DFT results

Crystal & Symmetry & System & Method & Remark & Result \\
\hline
GaN & - & Mo(Ga) defect, μ_tot(q = +3) = 0 μB, μ_tot(q = +2) = 1 μB & DD-r2SCAN + one-dimensional multiphonon theory with HSE06 coupling & other routes probably dominate; the repulsion is overstated; such values missed their lab check badly, and real capture can be far faster & direct NMP hole capture cross section, 300 K, charge state +2 1.8e-22 cm² \\
zinc-blende SiGe & - & Ni(Si) defect, atomically ordered alloy, net magnetization 2 μB/cell (q = 0), 1 μB/cell (q = -1) & r2SCAN + one-dimensional multiphonon theory with HSE06 coupling & the same atoms are lower as another defect; the spin is unsure; the carrier changes its orbital on the way; from an extrapolated curve; such values missed their lab check badly, and real capture can be far faster & direct MPE electron capture cross section at 300 K (initial charge 0) 6.4e-17 cm² \\
Ge & - & V(Ge)-Ga(Ge) complex, μ_tot(q = -2) = 1 μB, μ_tot(q = -3) = 0 μB & HISS + one-dimensional multiphonon theory with HSE06 coupling & other routes probably dominate; such values missed their lab check badly, and real capture can be far faster & direct MPE electron capture cross section at 300 K (initial charge -2) 7e-17 cm² \\
HfZrO4 & Pc & W(Hf) defect, μ_tot(q = -1) = 3 μB, μ_tot(q = -2) = 2 μB & HSE06 + one-dimensional multiphonon theory & one charge is never the lowest (negative U); from an extrapolated curve; such values missed their lab check badly, and real capture can be far faster & direct MPE electron capture cross section at 300 K (initial charge -1) 2.9e-17 cm²; direct MPE electron capture cross section at 150 K (initial charge -1) 4.4e-18 cm²; direct MPE electron capture cross section at 450 K (initial charge -1) 7.1e-17 cm²; direct multiphonon electron capture coefficient at 300 K for the defect in charge state -1 2.6e-10 cm³/s; Ea of the electron capture cross section around 300 K, defect initially in charge state -1 0.06 eV \\